Formula; Method; Remark; Result
Fm-3m Pt(100) on Fm-3m ScSb(100); r²SCAN+rVV10; -; "work of separation per unit area 3.33 J/m²; shortest film–substrate distance 2.55 Å; Φ(film) − Φ(substrate) 1.52 eV"
interface between Cu(001) and CaWO4(001) (scheelite type); r²SCAN+rVV10; this method failed a lab check: a work of adhesion's change between two substrates; "interface separation energy 0.600 J/m²; metal–substrate work of adhesion W_a (not exceeding 2σ_metal) 0.596 J/m²; contact angle θ 135 deg"
Cmce Ga(001) on Im-3m W(110), fit 3; r²SCAN+rVV10; -; "work of separation per unit area 3.62 J/m²; shortest film–substrate distance 2.56 Å; Φ(film) − Φ(substrate) -0.794 eV"
ZnSiN2(010) (Pna21)/Sr2Si(001) (Pnma) interface, coincidence cell 2; r²SCAN+rVV10; -; "work of separation per unit area 1.46 J/m²; shortest film–substrate distance 1.82 Å; dipole potential step across the interface 2.05 eV"
K2PtCl4(001) (P4/mmm)/KI(100) (Fm-3m) interface; r²SCAN+rVV10; -; "work of separation per unit area 0.174 J/m²; shortest film–substrate distance 3.24 Å; dipole potential step across the interface -2.39 eV"
RbLaSe2(0001) (R-3m)/WSe2(0001) (P63/mmc) interface; r²SCAN+rVV10; -; "work of separation per unit area 0.206 J/m²; shortest film–substrate distance 3.45 Å; dipole potential step across the interface -1.71 eV"
ZrO2(110) (Fm-3m)/InAs(110) (F-43m) interface; r²SCAN+rVV10; -; "work of separation per unit area 0.860 J/m²; shortest film–substrate distance 2.07 Å; dipole potential step across the interface -1.57 eV"
InS(010) (Pnnm)/WSe2(0001) (P63/mmc) interface; r²SCAN+rVV10; -; "work of separation per unit area 0.271 J/m²; shortest film–substrate distance 3.47 Å; dipole potential step across the interface 0.320 eV"
ZrBr homobilayer; r²SCAN+rVV10; -; "separation energy per unit area 0.279 J/m²; interfacial shear stiffness 10.6 GPa/nm; interlayer distance between facing atomic planes 3.28 Å"
ZrSe2(0001) (P-3m1)/Mg2Si(111) (Fm-3m) interface; r²SCAN+rVV10; -; "work of separation per unit area 0.635 J/m²; shortest film–substrate distance 2.75 Å; dipole potential step across the interface 1.89 eV"
MoTe2(001) (P21/m)/NbB(001) (Cmcm) interface; r²SCAN+rVV10; -; "work of separation per unit area 1.23 J/m²; shortest film–substrate distance 2.69 Å; Φ(film) − Φ(substrate) 1.30 eV"
P63/mmc Pm(0001) on P-31m Ta2N(0001); r²SCAN+rVV10; -; "work of separation per unit area 3.29 J/m²; shortest film–substrate distance 2.24 Å; Φ(film) − Φ(substrate) -1.39 eV"
NbGe2(0001) (P6222)/Cu2ZnSiTe4(001) (I-42m) interface; r²SCAN+rVV10; this method failed a lab check: work of separation; work of separation per unit area 1.18 J/m²
NbB(010) (Cmcm)/Nb3B4(001) (Immm) interface; r²SCAN+rVV10; -; "work of separation per unit area 7.30 J/m²; shortest film–substrate distance 2.57 Å; Φ(film) − Φ(substrate) 0.0301 eV"
RuIn3(101) (P42/mnm)/AlInAs2(100) (P-4m2) [zincblende (110)] interface; r²SCAN+rVV10; -; "work of separation per unit area 1.35 J/m²; shortest film–substrate distance 2.41 Å; dipole potential step across the interface -0.507 eV"
LaPd3(110) (Pm-3m)/Mo2GaC(10-10) (P63/mmc) interface, coincidence cell 2; r²SCAN+rVV10; -; "work of separation per unit area 2.67 J/m²; shortest film–substrate distance 2.10 Å; Φ(film) − Φ(substrate) -0.121 eV"
V2C(010) (Pbcn)/LuRh2(111) (Fd-3m) interface, coincidence cell 2; r²SCAN+rVV10; -; "work of separation per unit area 4.45 J/m²; shortest film–substrate distance 2.07 Å; Φ(film) − Φ(substrate) -1.70 eV"
Ti5Se4(110) (I4/m)/La2O2Se(0001) (P-3m1) interface; r²SCAN+rVV10; this method failed a lab check: work of separation; work of separation per unit area 1.02 J/m²
Mo5Ge3(101) (I4/mcm)/SrAg5(11-21) (P6/mmm) interface; r²SCAN+rVV10; -; "work of separation per unit area 2.53 J/m²; shortest film–substrate distance 2.60 Å; Φ(film) − Φ(substrate) 0.659 eV"
CuBS2(101) (I-42d)/BaTe(100) (Fm-3m) interface; r²SCAN+rVV10; -; "work of separation per unit area 0.933 J/m²; shortest film–substrate distance 2.52 Å; dipole potential step across the interface 1.25 eV"
Cc Cu2SiSe3(010) on Pnma YF3(010); r²SCAN+rVV10; -; "work of separation per unit area 0.319 J/m²; shortest film–substrate distance 1.65 Å; dipole potential step across the interface 0.639 eV"
Cmcm La3TaO7(110) on P63mc PbI2(0001) [4H polytype]; r²SCAN+rVV10; -; "work of separation per unit area 0.436 J/m²; shortest film–substrate distance 2.12 Å; dipole potential step across the interface -0.911 eV"
GaSb(110) (F-43m)/TiO2(101) (I41/amd) interface; r²SCAN+rVV10; -; "work of separation per unit area 0.237 J/m²; shortest film–substrate distance 1.86 Å; dipole potential step across the interface -1.07 eV"
CoSi2(111) (Fm-3m)/Al5C3N(0001) (P63/mmc) interface; r²SCAN+rVV10; this method failed a lab check: work of separation; work of separation per unit area 1.12 J/m²
I-42d CaGeN2(110) on P-4m2 Ga2AsP(100) [zincblende (110)], fit 2; r²SCAN+rVV10; -; "work of separation per unit area 1.37 J/m²; shortest film–substrate distance 1.90 Å; dipole potential step across the interface -1.60 eV"
ScAuSn(100) (F-43m)/OsAs2(101) (Pnnm) interface; r²SCAN+rVV10; -; "work of separation per unit area 2.15 J/m²; shortest film–substrate distance 2.57 Å; dipole potential step across the interface -1.02 eV"
Ag(100) (Fm-3m)/KO(010) (Cmce) interface; r²SCAN+rVV10; this method failed a lab check: work of separation; work of separation per unit area 0.475 J/m²
W2C(010) (Pbcn)/TiAl3(101) (I4/mmm) interface; r²SCAN+rVV10; -; "work of separation per unit area 4.87 J/m²; shortest film–substrate distance 1.96 Å; Φ(film) − Φ(substrate) 0.236 eV"
NaRhO2(0001) (R-3m)/ZrS2(0001) (P-3m1) interface; r²SCAN+rVV10; -; "work of separation per unit area 0.921 J/m²; shortest film–substrate distance 2.81 Å; dipole potential step across the interface -3.74 eV"
W2C(010) (Pbcn)/MoP2(010) (Cmc21) interface; r²SCAN+rVV10; -; "work of separation per unit area 3.19 J/m²; shortest film–substrate distance 2.33 Å"
I4/mcm Ta2Si(112) on Pm-3m ScPd3(111); r²SCAN+rVV10; -; "work of separation per unit area 3.88 J/m²; shortest film–substrate distance 2.47 Å; Φ(film) − Φ(substrate) -0.420 eV"
TlSbTe2(10-14) (R-3m)/BaZrO3(110) (Pm-3m) interface; r²SCAN+rVV10; -; "work of separation per unit area 0.657 J/m²; shortest film–substrate distance 2.01 Å; dipole potential step across the interface 0.270 eV"